First-principles data

GGA-PBEsol predicts that NbAuAl in I4mm (remark: without LO-TO splitting) has a top optical phonon of 322 cm-1.
EAM (force field) predicts that Ti4FeNi in No. 65 (remark: without LO-TO splitting) has a top optical phonon of 304 cm-1.
GGA-PBEsol predicts that Sc5GeS4 in I4/m (remark: without LO-TO splitting) has a top optical phonon of 320 cm-1.
SevenNet-l3i5 (machine-learned potential) predicts that VTiSi4 in No. 22 (remark: without LO-TO splitting) has a top optical phonon of 447 cm-1.
GGA-PBEsol predicts that SrCa4Au2 in No. 11 (remark: without LO-TO splitting) has a top optical phonon of 244 cm-1.
GGA-PBEsol gives La2Ni2Sn in No. 127 (remark: without LO-TO splitting) a top optical phonon of 147 cm-1.
MACE-MPA-0 (machine-learned potential) gives Ru3CoNiAl5 in No. 99 (remark: without LO-TO splitting) a top optical phonon of 352 cm-1.
GGA-PBEsol predicts that Cs2SiH6 in No. 164 (remark: without LO-TO splitting) has a top optical phonon of 1743 cm-1.
GGA-PBEsol predicts that BaMgAuGa2 in Imm2 (remark: without LO-TO splitting) has a top optical phonon of 234 cm-1.
GGA-PBEsol predicts that FeIr4Zn in P4/mmm (remark: not the ground state; without LO-TO splitting) has a top optical phonon of 250 cm-1.
GGA-PBEsol gives MnGaSi in I4/mmm (remark: without LO-TO splitting) a top optical phonon of 462 cm-1.
PET-OMat-S (machine-learned potential) gives YSc2Al in P4mm (remark: without LO-TO splitting) a top optical phonon of 245 cm-1.